{"formula": "the reaction SiH3CH3* → CH3* + SiH3* on Co/Si-terminated CoSi(100) precovered with 1.9 (Cp) per nm²", "case": "1.56 nm² cell", "xc": "RPBE//rev-vdW-DF2", "reverse activation barrier from the separately adsorbed products [eV]": 1.11, "transition-state energy relative to the gas-phase reactant [eV]": 0.84}
{"formula": "cubic carbon", "sg": "Fd-3m", "case": "O on C's site at the intrinsic stacking fault on (111), charge 0", "xc": "r2SCAN (VASP)", "relaxation volume far from the fault [Å3]": 4.1}
{"formula": "aqueous cleavage of the Ge-O bond of Ge(GeH3)2(OH)-OGeH3 (a cluster model of germanium's native oxide) by water", "case": "3 further explicit waters, in pure water, direct path with no adduct", "xc": "ωB97M-V/SMD//B3LYP-D4", "remark": "this method missed its lab check", "electronic energy of the reactant complex relative to the isolated reactants [kJ mol⁻¹]": -41.5, "electronic energy of the transition state relative to the separated reactants (Ge-O forms, Ge-O breaks and 2 H transfers) [kJ/mol]": 50.7, "relative electronic energy of the product complex (separated reactants set to zero) [kJ mol⁻¹]": -39.1}
{"formula": "interfacial As dangling bond (two Ga and one As back-bond) in Al2O3 on As-terminated GaAs(001)", "case": "1.6 Å into the GaAs from interface 2, the lower As-terminated (001) face of GaAs against Al2O3, total charge +1, reaction: As-H + H in a bond of the channel → bare As + H2", "xc": "r²SCAN", "remark": "one path at one site in one model; a route with other bond changes is lower; the bonds that change differ from those named; an end point may not be fully relaxed; the path dips below its end; only H's modes are counted, with one too many at the saddle; not checked against measurements", "zero-point vibrational energy (ZPVE) correction to the forward barrier height, with H [eV]": -0.083, "forward-barrier shift from zero-point motion with deuterium [eV]": -0.059, "ZPE(transition state) − ZPE(final state) for hydrogen [eV]": -0.040, "ZPE correction to the reverse activation energy (D) [eV]": -0.028, "zero-point energy of the products minus that of the reactants, with hydrogen [eV]": -0.044, "reaction-energy shift from zero-point motion for ²H [eV]": -0.031}
{"formula": "amorphous SiBCN with 8% H (modelled as Si28B24N54C8H10)", "case": "reaction B-C + CH3OH → B-OCH3 + H-C of one molecule with one B-C bond, mean over 3 typical bonds", "xc": "rev-vdW-DF2 on r2SCAN+rVV10 geometries", "remark": "the same calculation in r2SCAN+rVV10 missed its lab check on reaction energies; the glass is a bond-switching model; this glass's gap and easiest reactions may be those of defects; many such bonds gave no path", "overall reaction energy from the free gas molecule and guest-free glass to the product (negative if downhill) [eV]": 0.85}
{"formula": "cubic copper", "sg": "Fm-3m", "case": "cleavage through a sheet of Sn on Cu sites in the (111) plane, 2.01 Sn per nm² or 1 per 9 primitive cells of the plane, neutral cell, cut between atomic planes 2.06 Å apart", "xc": "r²SCAN", "rigid-body separation energy E_sep at a crack opening of 0.25 Å [J m-2]": 0.263, "rigid-body separation energy E_sep at a crack opening of 0.45 Å [J m-2]": 0.644, "rigid-body separation energy E_sep at a crack opening of 0.65 Å [J m-2]": 1.037, "rigid-body separation energy E_sep at a crack opening of 0.9 Å [J m-2]": 1.471, "rigid-body separation energy E_sep at a crack opening of 1.4 Å [J m-2]": 2.087, "rigid-body separation energy E_sep at a crack opening of 2.2 Å [J m-2]": 2.560}
{"formula": "unsupported 6-cation-layer Hf0.5Zr0.5O2 (001) slab cleaved from the tetragonal P42/nmc phase", "case": "indexed on a 3.6 × 3.6 × 5.2 Å cell, Hf and Zr in alternate planes, with 1 × (O replaced by 2 Cl) on each face per 26 Å² cell", "xc": "HSE06 on r2SCAN+rVV10 geometries", "remark": "not checked against measurements; it may have no barrier to the lower form; only metastable; the k-mesh can miss a band edge", "bulk-referenced electron affinity (average of the two surfaces) [eV]": 4.08}
{"formula": "periodic anatase TiO2/ZrO2 (100) heterostructure", "case": "2 and 2 cation planes in turn, stress-free, space group P2/c, the ideal anatase cell's axes, single domain at 0 K and fixed strain", "xc": "PBEsol", "remark": "the same calculation in r2SCAN+rVV10 missed its lab check", "mean static relative permittivity": 32.2, "cross-plane static dielectric constant κ": 27.8, "static εr (E ∥ a)": 27.8, "b-axis static k value": 40.3, "static permittivity parallel to the c axis": 28.6}
{"formula": "cubic lanthanum sesquioxide", "case": "palladium interstitial defect (Pd_i)", "xc": "HSE06", "remark": "the guest may have taken a host atom's site", "Pd–La nearest-neighbour bond length for charge -2 [Å]": 2.67}
{"formula": "monoclinic β-Ga2O3 (C2/m) with 8.33% of the Ga atoms replaced by Pb (3.2×10²¹ cm⁻³)", "case": "periodic array of neutral dopants, site beside 6 O, at the undoped r2SCAN lattice, site symmetry m, no spin-orbit coupling", "xc": "r²SCAN", "remark": "not checked against measurements; its carriers are neither clearly free nor bound", "calculated mean energy of the minority-spin Pb s level in the gap (above the valence band edge) [eV]": 2.88, "calculated bottom of the minority-spin Pb s level in the gap (above the valence band edge) [eV]": 2.19, "calculated top of the minority-spin Pb s level in the gap (above the valence band edge) [eV]": 3.10, "filling of the minority-spin Pb s level in the gap [%]": 6, "share on Pb of the minority-spin Pb s level in the gap [%]": 38}
{"formula": "cubic scandium trialuminide", "sg": "Pm-3m", "case": "randomly placed Si atoms on Al sites, 2.9 per 100 lattice sites, or 4% of the Al sites", "xc": "r2SCAN on PBEsol geometries", "approximate Sc share of the projected DOS at the Fermi level [%]": 69, "approximate Al share of the projected DOS at the Fermi level [%]": 28, "approximate Si share of the projected DOS at the Fermi level [%]": 2}
{"formula": "tetragonal tungsten silicide", "sg": "I4/mmm", "case": "tungsten self-interstitial (W_i)", "xc": "r2SCAN + transition-state theory with r2SCAN vibrations", "remark": "this method missed its lab check on diffusion in compounds; its lowest form is W on Si's site plus Si interstitial; a lower path may exist", "lg D of the migrating defect in the [001] direction (c axis), D in cm² s⁻¹, 300 °C": -27.3}
{"formula": "Co(CO)3(NO) adsorbed on Si-terminated CoSi2(111) precovered with 8.1 H per nm²", "case": "1.12 nm² cell", "xc": "rev-vdW-DF2", "remark": "the layer rearranges into a lower form than its reference", "net Bader charge of the adsorbate [e]": -0.05, "ΔΦ_ads [eV]": -0.05, "harmonic ν_max of the adsorbate [1/cm]": 2069}
{"formula": "substitutional Co on the Al site at the Σ5(210)[001] symmetric tilt grain boundary of CsCl-type NiAl", "case": "1.36 solute atoms per nm²", "xc": "PBEsol", "remark": "the functionals differ on the solute's moment", "Co solute magnetic moment [μ_B]": 1.01}
{"formula": "hafnon (hafnium(IV) silicate)", "case": "hafnium-site manganese (Mn_Hf), charge -2, spin 5/2, about D2d symmetry, nucleus: Mn with 8 O at 2.17 to 2.42 Å, part of the defect and with the most spin", "xc": "r2SCAN on HSE06 geometries", "remark": "not checked against measurements", "nuclear quadrupole coupling constant of ⁵⁵Mn [MHz]": 33.1}
{"formula": "bare θ-TaN(0001), ending in Ta", "case": "Cl atom (bonded to 3 Ta of the surface) of reacted SiMe3Cl (split into C2H6Si (on Ta), CH3 (on Ta) and Cl (on Ta)), coverage 1.12 per nm²", "xc": "RPBE ΔSCF on r2SCAN+rVV10 geometries", "remark": "not checked against measurements; the surface is metastable, as it has a lower form; other products may be lower", "core-level Cl 2p3/2 binding-energy shift (relative to Cl bonded to Si in gaseous SiMe3Cl, after adding the adsorbate-free surface's work function) [eV]": -0.55}
{"formula": "TS1 for In-As hydrolysis of In(OH)2(H2O)-AsH2 (InAs cluster model) in water", "case": "no further explicit waters, etchant at 1 mol/L, hydrolysis; at this point: 2 H transfers", "xc": "B3LYP-D4/C-PCM", "indium–arsenic separation along the bond to the leaving group [Å]": 2.602, "imaginary frequency (absolute value) [1/cm]": 1196}
{"formula": "OH(a) → H(a) + O(a) dissociation step on the Al-terminated Ni2Al3(10-11) facet", "xc": "harmonic transition-state theory on optB88-vdW//rev-vdW-DF2", "remark": "the same calculation in rev-vdW-DF2 missed its lab check on barriers", "log10 k_fwd (s⁻¹) at 200 °C": 5.9, "log10 k_fwd (s⁻¹) at 300 °C": 7.1, "log10 k_fwd (s⁻¹) at 400 °C": 7.9, "log10 of the site-normalized backward rate constant in s⁻¹ at unit coverages, 300 °C": -1.4}
{"formula": "(Ga, P) co-doped monoclinic Hf0.5Zr0.5O2 (P21/c) with 3.12% Ga and 3.12% P on the cation sites", "case": "stress-free, one quasi-random Hf15Zr15GaPO64 cell", "xc": "r²SCAN", "remark": "not checked against measurements", "short lattice constant of the pseudocubic cell [Å]": 5.136, "intermediate edge length of the pseudocubic cell [Å]": 5.160, "longest pseudocubic lattice parameter [Å]": 5.359}
{"formula": "hydroxylated monoclinic ZrO2 (001) facet with 7.5 μ-OH groups per nm²", "case": "C atom (in C5H7O2; bonded to 3 H and C; one of 2 alike) of reacted acetylacetone (enol) (split into C5H7O2 (on Zr) and H (on O)), coverage 0.93 per nm²", "xc": "HSE06 ΔSCF on r2SCAN+rVV10 geometries", "remark": "not checked against measurements; other products may be lower", "core-level shift of C 1s with respect to the C bonded to 3 H and C in gaseous acetylacetone, averaged over 2 such atoms [eV]": -1.23}
{"formula": "silicon (100)-(2×1) surface with one NH2 group and one hydrogen atom per dimer and the groups lined up on one side of the row", "case": "band of the wag of NH2 bonded to Si (3 modes per cell) at the reacting site before the step N-H* + SiMe3(NMe2) → N-SiMe3* + HNMe2, 1.2 nm² cell", "xc": "PBEsol", "remark": "not checked against measurements", "integrated IR absorption intensity per cell, polarised along the surface normal [km/mol]": 150}
{"formula": "GaAs", "sg": "F-43m", "case": "Ni on Ga's site at the Ga core of the perfect 60° dislocation, Burgers vector 1/2⟨110⟩, line along ⟨110⟩, glide plane (111), core structure: glide set, with a 5/7 ring and a single period, one defect per 16.0 Å of line", "xc": "HSE06 on r2SCAN geometries", "remark": "the same calculation in r2SCAN missed its lab check in Si; includes the potential of a charged line, which depends on the cell", "defect–dislocation binding energy at EF = EV + 0.17 eV, positive for attraction [eV]": 1.09, "defect–dislocation binding energy at EF = EV + 1.08 eV, positive for attraction [eV]": 0.61}
{"formula": "rhombohedral germanium(II) telluride", "sg": "R3m", "case": "polar rhombohedral structure, in tension along [2-1-10], other stresses relaxed", "xc": "RPBE", "remark": "the same calculation in r2SCAN missed its lab check; in r2SCAN an instability sets in before the peak", "theoretical tensile strength, taken at the first true-stress peak [GPa]": 6.58}
{"formula": "alpha-Al2O3", "sg": "R-3c", "case": "La on Al's site next to Zr on Al's site, charge +2, spin 1/2, about C1 symmetry, nucleus: O with 4 Al at 1.88 to 2.24 Å and 1 O at 2.09 Å, with the most spin", "xc": "DD-PBE0 on HSE06 geometries", "isotropic hyperfine interaction with the oxygen-17 nucleus [MHz]": -65.8, "A_dip(¹⁷O) (A∥ = A_iso + 2A_dip) [MHz]": -90.9, "¹⁷O quadrupole coupling constant [MHz]": -9.16, "net spin within the atom's Voronoi cell [electrons]": 0.551}